Crystal; Symmetry; System; Method; Remark; Result
alpha-NaAlO2; R-3m; Cd substituting for Al, under +1.2% of biaxial strain in the (0001) plane (on the ordered crystal's own axes), 1 in 7; PBE; -; "M_tot per cell 1 Bohr magnetons; maximum local spin moment 0.123 Bohr magnetons"
Ge7Si; #156; Ga-for-Ge substitution (site 2 of 7), doped with 14.3% gallium; optB88-vdW; doubtful; "M_tot per cell 0.000 Bohr magnetons; maximum local spin moment 0.000 Bohr magnetons"
AlBN2; #160; Si-for-N substitution (site 4 of 4), site fraction 1/16; PBE; doubtful; "M_tot per cell 0.118 Bohr magnetons; maximum local spin moment 0.021 Bohr magnetons"
Al2TaNbO8; Pnc2; Hf substituting for Ta, 1 in 4; r²SCAN; doubtful; "M_tot per cell 0.338 Bohr magnetons; maximum local spin moment 0.070 Bohr magnetons"
CrF2; #14; Sb-for-Cr substitution, 1-in-12 doping, with -1.2% equibiaxial strain parallel to (100); vdW-DF; doubtful; "M_tot per cell 43 Bohr magnetons; maximum local spin moment 3.761 Bohr magnetons"
CdZnSSe; #156; In-for-Zn substitution (site 3 of 3), site fraction 1/9; PBE; doubtful: the moment doesn't fit the electron count, so bands are partly filled on this k-mesh; "M_tot per cell 0.778 Bohr magnetons; maximum local spin moment 0.161 Bohr magnetons"
Cs3TeF; #221; As-for-Te substitution, site fraction 1/7; RPBE; -; "M_tot per cell 1 Bohr magnetons; maximum local spin moment 0.759 Bohr magnetons"
wurtzite CdS; #186; neutral Cd vacancy, 36-atom supercell; PBE+D3(BJ); doubtful: the moment doesn't fit the electron count, so bands are partly filled on this k-mesh; "M_tot per cell 1.25 Bohr magnetons; maximum local spin moment 0.247 Bohr magnetons"
4H-SiC; P63mc; N substituting for C (site 2 of 2), under -1% of biaxial strain in the (0001) plane, 1 in 16; PBE; doubtful; "M_tot per cell 0.185 Bohr magnetons; maximum local spin moment 0.012 Bohr magnetons"
Ag2InGaS4; #82; neutral Ag vacancy (site 2 of 2), 32-atom supercell; revPBE; doubtful; "M_tot per cell 0.029 Bohr magnetons; maximum local spin moment 0.002 Bohr magnetons"
RbMgBO3; #194; Zn-for-B substitution, site fraction 1/6; PBEsol+D3; doubtful: the moment doesn't fit the electron count, so bands are partly filled on this k-mesh; "M_tot per cell 0.823 Bohr magnetons; maximum local spin moment 0.139 Bohr magnetons"
LiBO2; I-42d; Zn substituting for B, 25% Zn; PBE; -; "M_tot per cell 1 Bohr magnetons; maximum local spin moment 0.182 Bohr magnetons"
GeBiSbTe4; -; Hf substituting for Sb in a sheet, 1 in 4; PBE; doubtful; "M_tot per cell 0.333 Bohr magnetons; maximum local spin moment 0.059 Bohr magnetons"
In4Sb3As; #215; Pb-for-In substitution, site fraction 1/16; PBEsol+D3; doubtful; "M_tot per cell 0.212 Bohr magnetons; maximum local spin moment 0.040 Bohr magnetons"
Al6PAs5; #156; neutral Al vacancy (site 6 of 6), 48-atom supercell; PBEsol; doubtful; M_tot per cell 0.998 Bohr magnetons
In2Ga2AsSb3; #1; neutral Ga vacancy (next to 4 Sb), 32-atom supercell; PBEsol; doubtful; "M_tot per cell 0.266 Bohr magnetons; maximum local spin moment 0.033 Bohr magnetons"
Lu4P2S3; #187; Ge-for-P substitution (site 2 of 2), site fraction 1/6; r²SCAN+rVV10; doubtful; "M_tot per cell 0.407 Bohr magnetons; maximum local spin moment 0.099 Bohr magnetons"
Ba3Hf2TiO9; #164; neutral Ba vacancy (site 2 of 2), 30-atom supercell; PBEsol; doubtful: the moment doesn't fit the electron count, so bands are partly filled on this k-mesh; "M_tot per cell 1.375 Bohr magnetons; maximum local spin moment 0.137 Bohr magnetons"
KBr; #166; Se-for-Br substitution, 1-in-16 doping, with -2.4% equibiaxial strain parallel to (111); PBE; -; "M_tot per cell 1 Bohr magnetons; maximum local spin moment 0.347 Bohr magnetons"
Zn3S2Se; #156; Bi-for-Se substitution (site 1 of 2), site fraction 1/8; PBE; doubtful: the moment doesn't fit the electron count, so bands are partly filled on this k-mesh; "M_tot per cell 0.556 Bohr magnetons; maximum local spin moment 0.094 Bohr magnetons"
Li4Cl3Br; #166; neutral Li vacancy (next to 6 Cl), 32-atom supercell; PBE; doubtful: the moment doesn't fit the electron count, so bands are partly filled on this k-mesh; "M_tot per cell 0.562 Bohr magnetons; maximum local spin moment 0.096 Bohr magnetons"
W2MoS5Se; -; Bi substituting for S (site 4 of 5) in a sheet, 1 in 15; PBEsol; -; "M_tot per cell 0.955 Bohr magnetons; maximum local spin moment 0.203 Bohr magnetons"
MnFePd3Ni3; P-4m2; neutral Ni vacancy (next to 4 Fe, 4 Ni and 4 Pd), 32-atom cell; PBEsol; doubtful; M_tot per cell 37.52 Bohr magnetons
CuSnF6; P-1; neutral F vacancy (site 3 of 3), 32-atom cell; PBEsol; -; "M_tot per cell 3 Bohr magnetons; maximum local spin moment 0.637 Bohr magnetons"